DFT results

formula, symmetry, system, functional, remark, log10 of the vacancy-to-host-atom ratio at which half of the argon is trapped at 100 °C, log10 of the vacancy-to-host-atom ratio at which half of the argon is trapped at 400 °C, log10 of the vacancy-to-host-atom ratio at which half of the argon is trapped at 800 °C
WC, #187, Ar trapped at a vacancy of W, PBEsol on rescaled r²SCAN geometries, "not checked against measurements; the small cell strains the interstitial, raising its energy", -119.1, -66.3, -41.8
RhAl, #221, Ar trapped at a vacancy of Rh, RPBE on rescaled r²SCAN geometries, "not checked against measurements; the small cell strains the interstitial, raising its energy", -78.8, -43.5, -27.2
MoN, Pnma, Ar trapped at a vacancy of N, RPBE on rescaled r²SCAN geometries, "not checked against measurements; the small cell strains the interstitial, raising its energy", -47.7, -26.4, -16.5